According to PET-MAD-S 1.6 (machine-learned potential), rhombohedral Ga2Al3N2As3 (R3m) has a lowest zone-center optical phonon frequency (negative if imaginary) of 52.80 cm^-1. At the PBEsol level, Ba2ZrSnO6 (P4/mmm) (+1.2% biaxial strain in the (001) plane) shows a lowest zone-center optical phonon frequency (negative if imaginary) of 77.69 cm^-1, a one-third of the trace of the high-frequency dielectric tensor of 4.789, a mean long-wavelength refractive index of 2.188 and a Δn (ne − no) of 0.007. According to RPBE, rhombohedral ordered ZnSe0.5Te0.5 (R3m) (+2% [0001] uniaxial strain, lateral dimensions fixed) has a lowest zone-center optical phonon frequency (negative if imaginary) of 45.54 cm^-1. At the PBEsol level, rhombohedral LiInO2 (R-3m) (uniaxial strain ε = +0.75% along [0001]) shows a lowest zone-center optical phonon frequency (negative if imaginary) of 105.7 cm^-1. According to PBEsol, fluorite-type PtGa2 has a lowest zone-center optical phonon frequency (negative if imaginary) of 168.0 cm^-1. At the SevenNet-l3i5 (machine-learned potential) level, NbSi7C8 (P3m1) shows a lowest zone-center optical phonon frequency (negative if imaginary) of 64.06 cm^-1. According to PW91, lonsdaleite (C) has a lowest zone-center optical phonon frequency (negative if imaginary) of 528.1 cm^-1. According to PBE, wurtzite AlN (P6_3mc) has a lowest zone-center optical phonon frequency (negative if imaginary) of 237.2 cm^-1, a one-third of the trace of the high-frequency dielectric tensor of 4.542, a mean long-wavelength refractive index of 2.131 and a Δn (ne − no) of 0.051. In the lab, it shows an electronic permittivity of 4.6 and a refractive index of 2.15 (wurtzite, 300 K, infrared). According to WC, hexagonal SnPF (P-6m2) has a lowest zone-center optical phonon frequency (negative if imaginary) of -90.75 cm^-1. According to MACE-MPA-0 (machine-learned potential), orthorhombic MgHfO3 (Pnma) has a lowest zone-center optical phonon frequency (negative if imaginary) of -112.4 cm^-1. At the PBEsol level, orthorhombic LaScO3 (uniaxial strain ε = +4.5% along [100]) shows a lowest zone-center optical phonon frequency (negative if imaginary) of 86.35 cm^-1. According to LDA, cubic Au3Ga (Pm-3m) has a lowest zone-center optical phonon frequency (negative if imaginary) of 58.36 cm^-1.